CaLu2O4 in P4_122, No. 91 was studied in HSE06, where its calculated VBM–CBM gap equals 5.56 eV.
Within HSE06, Pb16PdZr15O48 in R3, No. 146 is found to have a calculated VBM–CBM gap of 3.08 eV.
Pd3Zn23 in P-6, No. 174 was studied in r2SCAN, where its calculated VBM–CBM gap equals 0.00 eV.
TaW2Pt in P4/nmm, No. 129 was studied in revTPSS, where its calculated VBM–CBM gap equals 0.00 eV.
Within HSE06, NaCa3Al9Te16 in P1, No. 1 is found to have a calculated VBM–CBM gap of 1.98 eV.
In2GaTe3 in P-3m1, No. 164 was studied in r2SCAN+rVV10, where its calculated VBM–CBM gap equals 0.54 eV.
Within HSE06, Ba2In2Te3 in R-3m, No. 166 is found to have a calculated VBM–CBM gap of 1.22 eV.
Ni2Pt in P2/m was studied in r2SCAN, where its calculated VBM–CBM gap equals 0.00 eV.
Within HSE06, Mn2TaN3 in Cmc2_1, No. 36 is found to have a calculated VBM–CBM gap of 2.69 eV.
Sr3LuScO6 in C2 was studied in HSE06, where its calculated VBM–CBM gap equals 5.20 eV.
ordered Bi2Se1.5S1.5 in Pmc2_1, No. 26 was studied in HSE06, where its calculated VBM–CBM gap equals 1.68 eV.
BaScON in P4/nmm, No. 129 was studied in HSE06, where its calculated VBM–CBM gap equals 1.77 eV.
Mg3Be8SnTe12 in P1 was studied in DD-RSH-CAM with spin-orbit coupling, where its calculated VBM–CBM gap equals 1.21 eV.
Within HSE06, yttrium orthoaluminate (YAlO3) in Ia-3, No. 206 is found to have a calculated VBM–CBM gap of 6.14 eV.
Ca3Zn3Al10Te20 in P1 was studied in r2SCAN, where its calculated VBM–CBM gap equals 1.76 eV.
Experimentally, Pd0.5Co0.5 (alloy) has a band gap of 0 eV (metallic, no gap). Within r2SCAN, CoPd in P4/nmm, No. 129 is found to have a calculated VBM–CBM gap of 0.00 eV.
W5Si6 in I4/mmm was studied in r2SCAN, where its calculated VBM–CBM gap equals 0.00 eV.
K2SrO2 in P-3m1, No. 164 was studied in HSE06, where its calculated VBM–CBM gap equals 3.37 eV.
SrPdO3 in Pnma, No. 62 was studied in r2SCAN+rVV10, where its calculated VBM–CBM gap equals 1.81 eV.
YCuMg3S5 in Pnnm, No. 58 was studied in HSE06, where its calculated VBM–CBM gap equals 2.50 eV.
PdAl3 in Cmcm, No. 63 was studied in r2SCAN, where its calculated VBM–CBM gap equals 0.00 eV.
Within r2SCAN, Ti6N7 in Cm, No. 8 is found to have a calculated VBM–CBM gap of 0.00 eV.
Y2HfS5 in Pnma, No. 62 was studied in an optimally tuned hybrid with spin-orbit coupling, where its calculated VBM–CBM gap equals 2.22 eV.
CaSi4O9 in C2, No. 5 was studied in r2SCAN, where its calculated VBM–CBM gap equals 5.62 eV.